MgO | PBEsol | crystal density 3.585 g/cm^3 | average nearest-neighbor distance ⟨d_NN⟩ 2.105 angstrom | a-axis length 4.211 angstrom | average nearest-neighbor distance at the 6-coordinate O site 2.105 angstrom; vs experiment: density 3.58 g/cm³ (magnesia), a = 4.213 Å (bulk)
Cd2STe [R-3m] | PBEsol | crystal density 6.837 g/cm^3 | average nearest-neighbor distance ⟨d_NN⟩ 2.808 angstrom | a-axis length 4.008 angstrom | unit-cell edge length c 20.13 angstrom | average nearest-neighbor distance at the 6-coordinate Cd site 2.862 angstrom